Simulation summary

At the PET-OMat-S (machine-learned potential) level, the (110) face of B19 MoIr in Pmma, orthorhombic (8.2 Å film) shows a surface formation energy of 2.9 J/m².
According to PET-OMat-S (machine-learned potential), RuGeS in Pmn2$_1$, orthorhombic has a cell volume per atom of 16 Å³/atom.
According to PBE+D3(BJ), scandium replacing tantalum in TaWS$_4$ (tantalum tungsten sulfide) in P$\bar{3}$m1, trigonal (1 in 6) has a unit-cell parameter a of 3.246 angstrom, a lattice parameter c of 24.05 angstrom, a mean dopant–neighbour distance over the 6 closest atoms of 2.516 angstrom and a relative change in mean atomic volume of 0.914 %.
At the DFT-PBE level, the (11$\bar{2}$0) face of tantalum monosulfide in P$\bar{6}$m2, hexagonal (4.9 Å film) shows a workfunction of 3.7 eV.
According to DFT-PBEsol, the (11$\bar{2}$0) face of wurtzite cadmium oxide in P6$_3$mc, hexagonal (3.6 Å film) has an ionization potential of 6.1 eV.
According to DFT (LDA), the (11$\bar{2}$0) face of ordered PbTe$_{0.5}$S$_{0.5}$ in R$\bar{3}$m, rhombohedral (8.9 Å film) has a calculated bandgap of 1.1 eV.
According to PBEsol+D3(BJ)-ATM+SOC, a neutral sulfur-site vacancy (next to 3 Mo) in MoNbS$_2$Se$_2$ in P3m1, trigonal (24-atom cell, from the pure elements) (remark: doubtful: it includes the strain energy of another functional's geometry) has a formation enthalpy of 3.9 eV.
At the DFT-PBE level, the (001) face of zinc sulfide in P4$_2$/mnm, tetragonal (7.6 Å film) shows an electron affinity (EA) of 3.5 eV. When ZnS (zincblende, F-43m) is measured, the electron affinity is 3.9 eV.
At the HSE06@PBE level, a two-dimensional (2D) nanosheet of BiSbSeTe$_2$ shows an electron affinity (EA) of 4.3 eV.
At the DFT-r2SCAN level, ZnSiO3 in C2/m shows an average electron effective mass of 0.35 m_e.
At the DFT-PBE level, the (010) face of Ta$_2$GeTe in Imm2, orthorhombic (3.6 Å film) (remark: doubtful: it includes the strain energy of another functional's geometry) shows a surface formation energy of 1.5 J/m².
At the DFT (LDA) level, the (010) surface of B33 ZrNi in Cmcm (9.9 Å film) (remark: doubtful: it includes the strain energy of another functional's geometry) shows a surface formation energy of 1.9 J/m².
According to DFT-PBE, Pt5PdSi3 in C2 has a unit-cell parameter a of 12.75 angstrom, a cell parameter along the b axis of 5.614 angstrom and a lattice parameter c of 4.109 angstrom.
At the DFT-PBEsol level, carbon replacing nitrogen (site 1 of 3) in YAl$_4$N$_5$ (yttrium aluminum nitride) in R$\bar{3}$m, rhombohedral (5% C) (remark: doubtful: the moment doesn't fit the electron count, so bands are partly filled on this k-mesh) shows a total spin magnetic moment of the cell of 0.541 μ_B and a max. atomic spin moment m$_s$ of 0.133 μ_B.
At the HSE06@PBE level, hafnium replacing zirconium in tetragonal zirconia (1 in 8) shows a calculated maximum bandgap in the neighbourhood of the Fermi energy of 6.117 eV and a calculated HOMO-LUMO gap of 6.117 eV. In experiments on undoped ZrO2 (tetragonal, P42/nmc), the band gap is 5.8 eV.
According to DFT-PBEsol, the (11$\bar{2}$0) face of ordered In$_{0.75}$Al$_{0.25}$P in P3m1, trigonal (8.1 Å film) has an ionization potential of 5.5 eV.